Simulation summary

LAK gives SrSnZr2O6 (R3) a mean electron effective mass of 1.90 m_e.
r2SCAN predicts that Cd3ZnSeTe3 (P3m1) has a mean electron effective mass of 0.10 m_e.
r2SCAN gives LiIn5S4Se4 (P-42m) (+1% uniaxial deformation along [110]) a mean electron effective mass of 0.19 m_e.
LDA predicts that WSe2 (P-6m2) (at 0.5 GPa) has a mean electron effective mass of 0.49 m_e.
r2SCAN gives B7As3Sb4 (R3) ((0001) biaxial strain, ε = -2.4%) a mean electron effective mass of 0.31 m_e.
HLE16 gives HgMn2Zn2STe4 (P1) a mean electron effective mass of 0.17 m_e.
HISS predicts that Na2SiMoN4 (I-4) (+3% biaxial strain in the (001) plane) has a mean electron effective mass of 0.97 m_e.
TASK gives ZnCu2SiTe3S (Pc) (remark: doubtful) a mean electron effective mass of 0.22 m_e.
r2SCAN predicts that Sc3GaAl3N7 (R3m) (+1% uniaxial deformation along [1-100]) (remark: doubtful) has a mean electron effective mass of 0.47 m_e.
HSE06 gives LaTiNbO6 (P-31c) (remark: doubtful) a mean electron effective mass of 2.48 m_e.
r2SCAN+D3(BJ) predicts that C14H24Si2 (C2/m) (remark: doubtful) has a mean electron effective mass of 2.68 m_e.
r2SCAN predicts that FrLiHgSe2 (I-4m2) has a mean electron effective mass of 0.15 m_e.
r2SCAN gives BaLuCuS2Se (Cmcm) (at the lattice parameters of BaLaCuS2Se) a mean electron effective mass of 0.58 m_e.
MVS gives SnCl2F (I4/mmm) (at 6 GPa) a mean electron effective mass of 0.26 m_e.
GFN1-xTB (tight binding) predicts that brookite (TiO2) (uniaxial ε_[100] = +1.5%, ε⊥ = 0) (remark: doubtful) has a mean electron effective mass of 2.88 m_e. Experimentally, unstrained TiO2 (anatase, I41/amd) has an electron mass of 1 m_e (single crystal).
r2SCAN+D3(BJ) predicts that PF5 (P4/n) has a mean electron effective mass of 0.89 m_e.
LDA predicts that Tl2YBiS4 (P2/m) has a mean electron effective mass of 0.24 m_e.
PBEsol gives tetragonal KNbO3 (shear strain of +5.4% between the [110] and [001] directions) (remark: doubtful: the cells may differ in a second way, such as a distortion that only some of them made, so their differences needn't come from the stated change) a mean electron effective mass of 0.51 m_e.
r2SCAN+D3(BJ) gives CH2ClI (Pna2_1) ((001) biaxial strain, ε = -1%) a mean electron effective mass of 1.33 m_e.
PBEsol predicts that Al8As3Sb5 (R3m) (at 4 GPa) (remark: doubtful) has a mean electron effective mass of 0.35 m_e.
TASK gives LiScHf2O6 (R3) a mean electron effective mass of 1.90 m_e.
HSE06 predicts that In2Ga3P5 (Imm2) ((100) in-plane biaxial strain of +1.6%, no out-of-plane cell relaxation) has a mean electron effective mass of 0.10 m_e.
r2SCAN predicts that YNbNi2Sn2 (R3m) has a mean electron effective mass of 0.52 m_e.
r2SCAN gives Rb5CuO2Te (P4/mmm) a mean electron effective mass of 0.61 m_e.
rVV10 gives C16H4Br4N4 (P-1) ((100) in-plane biaxial strain of +3.6%, no out-of-plane cell relaxation) (remark: doubtful) a mean electron effective mass of 2.85 m_e.
HSE12 gives Li5PO (P4/mmm) a mean electron effective mass of 0.47 m_e.
r2SCAN+D3(BJ) gives Ge2H2Cl4 (P21/c) (remark: doubtful) a mean electron effective mass of 2.15 m_e.
HSE06+D3 gives BTe3O3F15 (P6_3/m) a mean electron effective mass of 1.11 m_e.
LDA predicts that MgCdO2 (P4/nmm) has a mean electron effective mass of 0.24 m_e.
r2SCAN gives Cs4Li3AgTi2Te8 (C2) ((001) biaxial strain, ε = -2%) a mean electron effective mass of 1.69 m_e.
r2SCAN predicts that BaAgPSe4 (I-4) (remark: doubtful: it relaxed to a cell whose proportions differ from the given one's by over 8%) has a mean electron effective mass of 1.95 m_e.
TASK predicts that LuScCu2O2Se2 (P4mm) has a mean electron effective mass of 1.44 m_e.